Calculations on AgInF₆ (R3̄) with DFT-r2SCAN yield a shortest Ag–F distance of 2.07 angstrom and a shortest In–F distance of 2.08 angstrom.
With r²SCAN+rVV10, we obtain for La₁₀Ga₅Cl₄ (I4/mcm) a shortest Ga–Ga distance of 2.73 angstrom, a shortest La–Cl distance of 3.00 angstrom and a shortest La–Ga distance of 3.09 angstrom.
Calculations on NaAg₅Cl₈ (I4̄) with DFT-HSE06 yield a calculated band gap of 0.00 eV.
Calculations on TlCoNbS₃ (P2₁/m) with DFT-r2SCAN yield a size of the spin moment per cobalt atom with spin-orbit interaction included of 1.53 Bohr magnetons and a size of the spin moment per niobium atom with spin-orbit interaction included of 0.34 Bohr magnetons.